Calculated properties

[HSE06 on r2SCAN geometries] amorphous ternary oxide containing indium and gallium in a mole ratio of 1 to 5, O atom (bonded to 2 In and 1 Ga; 3.12 Å from the defect) at an O vacancy (charge 0; the missing O was bonded to 1 In and 2 Ga; nearest metals Ga at 1.5 Å, Ga at 1.7 Å, In at 2.2 Å, Ga at 3.5 Å and Ga at 3.6 Å) (remark: such values missed their lab check; a learned potential made the glass): C_Q(¹⁷O) = -3.21 MHz
[HSE06 ΔSCF on r2SCAN+rVV10 geometries] bare amorphous HfO2, C atom (in C3H9Si; bonded to 3 H and Si; C-Si 1.85 Å; one of 2 alike) of reacted SiMe3Cl (split into C3H9Si (on O) and Cl (on Hf)), coverage 0.84 per nm² (remark: its lab check passed, but had no case like this; one small patch, and a learned potential made the glass; other products may be lower): C 1s core-level binding energy (CLBE, from the surface's pre-adsorption vacuum level, aligned to one measured peak) = 289.03 eV
[binary-encounter-Bethe (BEB) theory on G0W0 levels//ωB97X-D3(BJ)] gaseous Ni(C2Me2)(CO)2, name: (2-butyne)dicarbonylnickel (remark: not checked against measurements): total electron ionization cross section at 8 eV = 0.00344 Å², total electron ionization cross section at 10 eV = 0.526 Å², total electron ionization cross section at 12 eV = 1.33 Å², total electron ionization cross section at 15 eV = 2.51 Å², total electron ionization cross section at 20 eV = 6.25 Å², total electron ionization cross section at 30 eV = 12.3 Å²
[CCSD(T) with measured sublimation enthalpies and rev-vdW-DF2's formation energy of the solid] reaction 2 Ti(N(CH3)2)2Cl2(g) + 2 SiH4(g) → TiSi2(s) + TiCl4(g) + 4 CH3NCH2(g) + 6 H2(g): 298 K reaction enthalpy = 4.79 eV
[ωB97M-V//ωB97X-D3(BJ)] gas-phase dissociative electron attachment e⁻ + Fe(iPr-amd)2 → Fe(iPr-amd) + iPr-amd⁻, iPr-amd: N,N'-diisopropylacetamidinato (remark: not checked against measurements; a ground state's spin is unsure): thermochemical threshold E_th(0 K) = 2.55 eV
[r2SCAN with semicore states] amorphous In-Ga-Zn oxide (In:Ga:Zn = 1:1:4), O atom (bonded to 1 In and 3 Zn at 1.90 to 2.06 Å), defect-free, quenched sample 6 (remark: such values missed their lab check; a learned potential made the glass): C_Q(¹⁷O) = 1.81 MHz
[PBEsol on rescaled r2SCAN geometries] HfN in Fm-3m, cubic, freestanding 0.65 nm (111) film, 5 atomic layers, both faces Hf-terminated: density of states at the Fermi level = 0.857 states/(eV atom)
[binary-encounter-Bethe (BEB) theory on Hartree-Fock orbitals with an ωB97M-V threshold] gaseous Ti(NMe2)3(SMe), name: tris(dimethylamido)(methanethiolato)titanium (remark: not checked against measurements): peak value of the total electron ionisation cross-section Q_ion = 33.1 Å², electron energy at the peak of the ionisation cross section = 74 eV
[r2SCAN+rVV10] amorphous phase of ZrSiO4, reaction Zr-O + NH3 → Zr-NH2 + H-O of one molecule with one Zr-O bond, at one 2.19 Å bond picked as typical, with the attacked Zr bonded to 7 O, and the leaving O to 1 Si and 2 Zr at angles of 102° and 105° to the bond, with the molecule beside it, before it reacts (remark: a learned potential made the glass; other bonds change too): Bader atomic charge Q of the attacked zirconium centre = 2.61 e, atoms-in-molecules (AIM) net charge of the leaving oxygen = -1.49 e, Bader charge on the N atom of the molecule = -1.33 e, Bader charge of the transferred hydrogen = 0.45 e
[DD-RSH-CAM] Al8SbAs7 in F-43m, cubic, Mo dopant on an Al site (Mo_Al), an ordered alloy, on the 16e site with 3 As + 1 Sb neighbours at a mean 2.49 Å: photoluminescence linewidth at 300 K for recombination of a valence-band hole with the defect in charge state 0 = 0.27 eV
[HSE06] quartz (SiO2) in P3_221, trigonal, Na–Ga complex (Na_i–Ga_Si), charge +1, spin 1/2, about C1 symmetry, nucleus: O with 1 Si at 1.70 Å and 1 Ga at 1.97 Å, with the most spin (remark: HSE06, which gave the structure, may spread the hole too far): ¹⁷O HFC principal value A_ii (lowest in magnitude) = 75.4 MHz, ¹⁷O principal hyperfine coupling constant (middle by magnitude) = 76.8 MHz, principal component of A(¹⁷O) with the largest absolute value = -299 MHz, core spin-polarisation contribution to A_iso(¹⁷O) = 105 MHz
[r²SCAN] amorphous ternary oxide containing gallium and zinc in a mole ratio of 1 to 5, O atom (bonded to 1 Ga and 3 Zn; 2.82 Å from the defect) at an O vacancy (charge +2; the missing O was bonded to 1 Ga and 2 Zn; nearest metals Zn at 2.0 Å, Zn at 2.7 Å, Ga at 2.7 Å, Zn at 2.8 Å and Zn at 3.0 Å) (remark: not checked against measurements; a learned potential made the glass; includes a lasting rearrangement of the glass; without the cell's charged background, about 0.2 eV higher per unit of positive charge; with the core hole its sign may differ): initial-state O 1s core-level shift (CLS) from the mean O binding energy in the defect-free film = 0.60 eV, ΔE_B(O 1s, initial state) with respect to the same site in the defect-free cell = 0.03 eV